monoclinic Cl₆KVZn (space group C2/c, monoclinic) by r2SCAN+U+rVV10 => EFG Vzz (K) -1.09 ×10²¹ V/m², EFG asymmetry (K) 0.20, abs(CQ) for K 1.59 MHz, highest-frequency K NQR line 0.802 MHz, EFG Vzz (Zn) 1.06 ×10²¹ V/m², EFG asymmetry (Zn) 0.14
trigonal Na₆OPo₂ (space group P3̄m1, trigonal) by DFT-r2SCAN => EFG Vzz (Na) -1.99 ×10²¹ V/m², EFG asymmetry (Na) 0.25, abs(CQ) for Na 5.00 MHz, highest-frequency Na NQR line 2.52 MHz, EFG Vzz (Po) 3.75 ×10²¹ V/m², EFG asymmetry (Po) 0.00
orthorhombic H₄IMoNO₆ (space group Pna2₁, orthorhombic) by r2SCAN+U => EFG Vzz (N) 0.44 ×10²¹ V/m², EFG asymmetry (N) 0.32, abs(CQ) for N 0.219 MHz, highest-frequency N NQR line 0.182 MHz, EFG Vzz (Mo) 8.04 ×10²¹ V/m², EFG asymmetry (Mo) 0.51
tetragonal AuInPt₂ (space group P4/mmm, tetragonal) by DFT-r2SCAN => EFG Vzz (In) -3.50 ×10²¹ V/m², EFG asymmetry (In) 0.00, abs(CQ) for In 65.3 MHz, highest-frequency In NQR line 10.9 MHz